Simulation summary

calcium pyroborate (Ca2B2O5) in P21/c, No. 14 / DFT (r2SCAN) / average electron effective mass: 0.54 m₀